DFT results

At the r2SCAN-D4//ωB97X-D3(BJ) level, gaseous Ni(OOH)Cp (remark: the singlet is spin-contaminated, so the true gap may be twice this) shows a ΔEST (singlet minus triplet) of 21.1 kJ/mol.